| Crystal | System | Method | d(O_ads–Ru_surf), shortest [Å] | Intramolecular O–H bond length of the adsorbed species [Å] |
|---|---|---|---|---|
| H2O on Ru(0001) with 1.3 cod nm⁻² preadsorbed | 1.59 nm² cell, cod: 1,5-cyclooctadiene | rev-vdW-DF2 | 2.34 | 0.98 |